Calculated properties

RPBE//rev-vdW-DF2 run on the reaction Si3H8* → SiH3SiH2* + SiH3* on Si-terminated tetragonal MoSi2(112) precovered with 3.6 (Cp) per nm², 1.65 nm² cell (remark: not checked against measurements; the layer rearranges into a higher form than its reference, and a lower one may exist; the search may have missed a lower arrangement of the layer) finished: reaction energy for separately adsorbed reactants and products = 1.20 eV
r²SCAN+rVV10//rev-vdW-DF2 run on the reaction SiH3CH3* → CH3* + SiH3* on Ni/Si-terminated NiSi(111) precovered with 1.7 CH2CHCH2 per nm², 1.16 nm² cell (remark: not checked against measurements) finished: reaction energy for separately adsorbed reactants and products = -1.35 eV
RPBE//r²SCAN+rVV10 run on GaN(0001), with NH2 on three in four of the top Ga atoms and NH3 on the rest, etch step *Ga + *NH2 + HF(g) + HF(g) → *Ga-F + HF(g) + NH3(g) (HF turning NH2 into NH3, with a second HF as the proton's relay), 1.05 nm² cell (remark: not checked against measurements; the polar slab has an unscreened field) finished: reaction energy from the separated reactants to the separated products = -1.54 eV, reaction energy from the separated reactants to the separated products, at the best site found = -1.54 eV, E(adsorbed products) − E(separated reactants) = 0.66 eV
HSE06-D3(BJ)//r²SCAN+rVV10 run on slab of Ge(110) whose top-layer atoms are each capped with one H, etch step (*Ge)(*GeH)GeF2 → the surface without it + GeF2(g) (GeF2 leaving; once the site has reacted with 1 HF), 1.36 nm² cell (remark: r2SCAN+rVV10 missed its lab check on desorption) finished: reaction energy E_rxn with the separated products as the final state = 1.36 eV, energy required to desorb the volatile reaction product = 0.51 eV
r²SCAN+rVV10//rev-vdW-DF2 run on dissociation step *Al(C2H5)3F → *Al(C2H5)2F + *C2H5 on the (110) facet of RuAl terminated by both Al and Ru (remark: this method puts whole depositions too far uphill; a bond is so stretched that an adsorbate may be little more than its pieces; the slab's lower magnetic state isn't used) finished: reaction energy for separately adsorbed reactants and products = -0.66 eV
r²SCAN+rVV10//rev-vdW-DF2 run on reaction TiCpNCl3* → TiCpCl3* + N* on N/Ti-terminated TiN(100) (remark: this method puts whole depositions too far uphill; an adsorbed state has a lower form, perhaps behind a barrier) finished: reaction energy for separately adsorbed reactants and products = 2.45 eV
HSE06-D3(BJ)//r²SCAN+rVV10 run on amorphous SiO2 surface bearing 1.4 free OH groups per square nanometer, etch step (*O)3SiF + HF(g) → (*O)2SiF2 + *OH (HF breaking the Si-O back bond, with a neighbouring group of the surface as the proton's relay), at the Si that starts bonded to F at 1.58, O at 1.62, O at 1.64 and O at 1.66 Å, whose 1.62 Å bond breaks, 1.45 nm² cell (remark: not checked against measurements; one patch of a glass that a learned potential made; one site of one small amorphous model; the surface is metastable, as it has a lower form) finished: ΔE_rxn (separated reactants → product, best site found) = -1.93 eV
HSE06-D3(BJ)//r²SCAN+rVV10 with a CCSD(T) cluster correction run on a-Si3N4 with 4.3 NH2/nm² and 4.3 NH/nm², etch step (*N)SiF3 + HF(g) + HF(g) → *NH + HF(g) + SiF4(g) (HF breaking the last Si-N back bond, with a second HF as the proton's relay; once the site has reacted with 2 HF; the site also has a dative bond to *NH2), at the Si that starts bonded to F at 1.61, F at 1.61, F at 1.63, N at 1.73 and N at 2.15 Å, whose 1.73 Å bond breaks, 1.16 nm² cell (remark: not checked against measurements; its edge-sharing tetrahedra may be unusually reactive; one patch of a glass that a learned potential made; one site of one small amorphous model; the surface is metastable, as it has a lower form) finished: reaction energy from separated reactants to separated products = -0.51 eV
rev-vdW-DF2 run on NH3* + Br* → NH2* + HBr* on Si/Ti-terminated C54-type TiSi2(131) (a < b < c setting) (remark: not checked against measurements) finished: reaction energy for separately adsorbed reactants and products = 1.76 eV
r²SCAN+rVV10//rev-vdW-DF2 run on reaction Ni(EtCp)* → Ni* + (EtCp)* on Al-terminated Ni2Al3(10-11) (remark: this method puts whole depositions too far uphill) finished: reaction energy for separately adsorbed reactants and products = 1.13 eV
r²SCAN+rVV10//rev-vdW-DF2 run on the reaction CHC(O)CCHCO* → CHCC(CH)O* + CO* on Ir(100) (remark: not checked against measurements) finished: reaction energy for separately adsorbed reactants and products = -0.97 eV
rev-vdW-DF2 run on the reaction Al(N(CH3)2)2(hfac)* → Al(N(CH3)2)(hfac)* + N(CH3)2* on Al/Cu-terminated η2-CuAl(001) (axes b < c < a), hfac: hexafluoroacetylacetonate (remark: this method puts whole depositions too far uphill) finished: reaction energy for separately adsorbed reactants and products = -0.20 eV
r²SCAN+rVV10//rev-vdW-DF2 run on surface reaction C2H6* → C2H5* + H* over θ-CuAl2(101) (Al/Cu termination) (remark: not checked against measurements) finished: reaction energy for separately adsorbed reactants and products = -0.06 eV
rev-vdW-DF2 run on CH3O_ads → HCHO_ads + H_ads on silicon-terminated Mo5Si3(110) (remark: not checked against measurements) finished: reaction energy for separately adsorbed reactants and products = -0.02 eV
RPBE//r²SCAN+rVV10 run on Cl-terminated Si(100)-(2×1) (one Cl per dimer atom), etch step (*O)(*Si)(*SiCl)SiCl + Cl2(g) → (*O)(*SiCl)SiCl2 + *SiCl (Cl2 breaking the Si-Si back bond; O inserted in one of its back bonds), 1.18 nm² cell (remark: not checked against measurements) finished: ΔE (separated reactants → product) = -0.98 eV
r²SCAN+rVV10//rev-vdW-DF2 run on reaction Al(N(CH3)2)(EtCp)* → Al(EtCp)* + N(CH3)2* on Al-terminated NiAl(100) (remark: this method puts whole depositions too far uphill; an adsorbate's ring lies on the surface, and has nearly left its metal) finished: reaction energy for separately adsorbed reactants and products = 0.26 eV
r²SCAN+rVV10 run on amorphous GeO2 network, reaction Ge-O + CH3OH → Ge-OCH3 + H-O of one molecule with one Ge-O bond, at one 1.76 Å bond picked as typical, with the attacked Ge bonded to 4 O, and the leaving O to 2 Ge at an angle of 126° to the bond (remark: this method missed its lab check on reaction energies; a learned potential made the glass; the attacked bond doesn't fully break) finished: reaction energy relative to the gas-phase molecule and the pristine glass (negative = exothermic) = 0.22 eV
optB88-vdW//rev-vdW-DF2 run on PH2* → PH* + H* on Rh(100) (remark: not checked against measurements) finished: reaction energy for separately adsorbed reactants and products = -1.34 eV
rev-vdW-DF2 run on the reaction CH3N(CH)CH2CH(CH3)O* + O* → CH3N(C)CH2CH(CH3)O* + OH* on Ni(111) (remark: not checked against measurements) finished: reaction energy for separately adsorbed reactants and products = -0.57 eV
optB88-vdW//rev-vdW-DF2 run on the reaction N2O* → NO* + N* on Mo(110) precovered with 1.7 PhEt per nm², 1.75 nm² cell, PhEt: ethylbenzene (remark: not checked against measurements; it may split as it lands; the search may have missed a lower arrangement of the layer) finished: reaction energy for separately adsorbed reactants and products = -2.16 eV
rev-vdW-DF2 run on reaction Sc(N(CH3)2)* → Sc(CH3NCH2)* + H* on Sc/Si-terminated ScSi(010) (axes c < a < b) (remark: this method puts whole depositions too far uphill) finished: reaction energy for separately adsorbed reactants and products = -0.46 eV
optB88-vdW//rev-vdW-DF2 run on HCHO* → CH2* + O* on Ru(0001) already carrying 2.9 × 10¹⁴ PF3/cm², 1.02 nm² cell (remark: not checked against measurements) finished: reaction energy for separately adsorbed reactants and products = -0.95 eV
optB88-vdW//rev-vdW-DF2 run on fragmentation SiFN(CH3)2(a) → N(CH3)2(a) + SiF(a) on (210)-oriented HfSi with silicon termination (axis convention b < c < a) (remark: not checked against measurements) finished: reaction energy for separately adsorbed reactants and products = 0.74 eV
HSE06-D3(BJ)//r²SCAN+rVV10 run on fluorinated cubic bixbyite Y2O3(111) (bridging F: 3.1 nm⁻²), etch step *YF + HF(g) → *YF-F + H (on 1 O), where F is shared with Y and Y (HF splitting its H-F bond), at a site with one Y that starts bonded to O at 2.21, O at 2.27, O at 2.30, O at 2.32, O at 2.34 and F at 2.40 Å, 1.94 nm² cell (remark: not checked against measurements) finished: ΔE (separated reactants → product) = -1.57 eV